Computed values

compound  symmetry  system  theory  remark  result
Ni3Fe  P63/mmc, No. 194  Mn(Fe), 1/6 substitution  HSE06  -  density of states within about 0.4 eV of the Fermi energy 0.240 states/eV per atom; spin polarization near EF -19.70 %; cell spin magnetic moment 34.17 Bohr magnetons; largest atomic spin magnetic moment 3.923 Bohr magnetons
Hf3Zr3Ga2O2  Cm, No. 8  -  SOGGA  -  density of states within about 0.4 eV of the Fermi energy 0.531 states/eV per atom; energy of mixing ΔE_mix (reference states: Zr3GaO and Hf3GaO, both in space group Cmcm) 3.081 meV/atom
ZrRhAs  Pnma, No. 62  -  WC  doubtful  density of states within about 0.4 eV of the Fermi energy 0.316 states/eV per atom
Ca3Mg7Ag4  C2/m, No. 12  -  HSE06  -  density of states within about 0.4 eV of the Fermi energy 0.451 states/eV per atom